Calculated properties

amorphous-phase HfO$_2$, θ(F) = 6.7 nm⁻², ligand transfer F* + Hacac → acac* + HF, which hands acac to a top Hf atom (originally bonded to 5 F and 1 O), 1.19 nm² slab cell
functional: ωB97M-V//r2SCAN+rVV10
remark: r2SCAN+rVV10 missed its lab check on barriers; a higher saddle may lie on the way; one patch of a glass that a learned potential made; the barrier may be largely the molecule's release from another site; the saddle may be that of another motion; the surface is metastable, as it has a lower form
activation barrier (from the adsorbed state): 1.26 eV
transition-state energy (relative to the separated reactants): -0.37 eV
reverse barrier (from an intermediate): 0.42 eV

β-Si$_3$N$_4$(0001) with surface densities of 6.0 NH$_2$/nm² and 6.0 NH/nm², etch step (*N)2(*NH)Si(NH2) + HF(g) → (*N)(*NH)SiF(NH2) + *NH (HF breaking the Si-N back bond (to *N), with a neighbouring group of the surface as the proton's relay), 1.50 nm² slab cell
functional: rev-vdW-DF2//r2SCAN+rVV10
remark: r2SCAN+rVV10 missed its lab check on barriers
activation barrier (from the adsorbed state): 1.90 eV
transition-state energy (relative to the separated reactants): 1.19 eV

Mo (110), bare, reaction Ta(NtBu)(NMe2)3 → Ta(NtBu)(NMe2)2* + NMe2* (Ta(NtBu)(NMe2)3 = (tert-butylimido)tris(dimethylamido)tantalum), in-plane cell area 1.12 nm²
functional: r2SCAN+rVV10
remark: this method missed its lab check on barriers
activation barrier (from the adsorbed state): 0.23 eV
transition-state energy (relative to the separated reactants): -3.88 eV

methylated amorphous SiO$_2$ with 2.8 Si-CH$_3$/nm² and 1.4 OH/nm² (model of SiOCH), reaction O-H* + Ru(tmm)(CO)3 → O-Ru(CO)3(tmm·H)* (Ru(tmm)(CO)3 = tricarbonyl(trimethylenemethane)ruthenium), in-plane cell area 1.45 nm²
functional: optB88-vdW//r2SCAN+rVV10
remark: r2SCAN+rVV10 missed its lab check on barriers; one patch of a glass that a learned potential made; the saddle may be that of another motion; the slab may have a lower form
activation barrier (from the adsorbed state): 1.00 eV
transition-state energy (relative to the separated reactants): 0.22 eV

otherwise H-covered Si(110), reaction CH3* + H* → CH4(g) (recombinative desorption) at two top atoms that surface each other across a trough (Si-CH3 and Si-H), 1.25 nm² cell
functional: HSE06-D3(BJ)//r2SCAN+rVV10 with a ωB97M-V cluster correction
remark: r2SCAN+rVV10 missed its lab check on barriers
activation barrier (from the start of the path): 3.26 eV

hydroxylated α-Al2O3(0001), with 15.3 bridging OH per nm², etch step *Al + *OH + HF(g) + NH3(g) → *Al-F + H2O(g) + NH3(g) (HF turning OH into H2O, with NH3 as the proton's relay), 1.37 nm² cell
functional: r2SCAN+rVV10
remark: not checked against measurements; a lower path may exist; a surface atom is also pulled from its site
activation barrier (from the adsorbed state): 1.62 eV
transition-state energy (relative to the separated reactants): 0.28 eV
reverse barrier (from an intermediate): 0.42 eV

bare TiN(100), reaction [C4H7O]* + Mo(cht)(CO)3 → [C4H7O]Mo(cht)(CO)2* + CO (Mo(cht)(CO)3 = tricarbonyl(cycloheptatriene)molybdenum) at a full inhibitor layer of butanal (bound by butanal → C4H7O* + ½ H2; 5.6 per nm²), 1.78 nm² cell
functional: r2SCAN+rVV10
remark: not checked against measurements; a spectator ligand has slipped on or left its metal; its electronic state is in doubt
activation barrier (from the adsorbed state): 3.01 eV

bilayer-stepped 4H-SiC(000$\bar{1}$), otherwise H-saturated, reaction SiH3* → SiH2* + H* (decomposition of an adsorbed fragment; the group's H moves to a surface Si atom that is two bonds from its site) at two neighbouring atoms of a step's edge (Si-SiH3 and bare Si), in-plane supercell area 2.62 nm²
functional: RPBE//r2SCAN+rVV10
remark: r2SCAN+rVV10 missed its lab check on barriers
activation barrier: 0.52 eV
reverse barrier: 0.53 eV

Cu (111), bare, reaction BuCCH → C6H9* + H* (by C-H scission; BuCCH = 1-hexyne), in-plane cell area 0.88 nm²
functional: RPBE//r2SCAN+rVV10
remark: r2SCAN+rVV10 missed its lab check on barriers
activation barrier (from the adsorbed state): 1.58 eV
transition-state energy (relative to the separated reactants): 1.39 eV

a-TiO$_2$ with a surface OH coverage of 4.1 per nm², reaction C6H11O* + H2O → C6H12O + OH* at a full inhibitor layer of 3-hexyne (bound by hexyne + H* → C6H11*; 2.7 per nm²), in-plane cell area 1.46 nm²
functional: ωB97M-V//r2SCAN+rVV10
remark: r2SCAN+rVV10 missed its lab check on layers' densities and losses; one patch of a glass that a learned potential made
activation barrier (from the adsorbed state): 0.98 eV
transition-state energy (relative to the separated reactants): 0.14 eV
reaction energy (from the separated reactants to the adsorbed products): -0.22 eV
reaction energy (from the separated reactants to the separated products): 0.49 eV
desorption energy of the gaseous product: 0.71 eV

(2×1) Si$_{0.5}$Ge$_{0.5}$(100) with one hydrogen atom chemisorbed on each atom of the surface dimers, etch step (*Ge)2(*GeH)Si(OH) + H2O(g) → (*Ge)(*GeH)Si(OH)2 + *GeH (H2O breaking the Si-Ge back bond), Si site, starting coordination 1 O (1.66 Å) + 3 Ge (2.39, 2.39, 2.46 Å), rupture of the 2.39 Å bond, lateral cell area 1.22 nm²
functional: HSE06-D3(BJ)//r2SCAN+rVV10
remark: r2SCAN+rVV10 missed its lab check on barriers; one random arrangement of the alloy
activation barrier (from the adsorbed state): 1.49 eV
transition-state energy (relative to the separated reactants): 0.99 eV
reverse barrier: 1.19 eV

Cl-covered NiAl(110) (4.3 Cl/nm² on the terrace), etch step *NiCl + *Cl → NiCl2(g) (the Ni is an adatom, and takes Cl from the terrace), 0.92 nm² slab cell
functional: rev-vdW-DF2//r2SCAN+rVV10
remark: not checked against measurements; its electronic state is in doubt
activation barrier (from the start of the path): 0.28 eV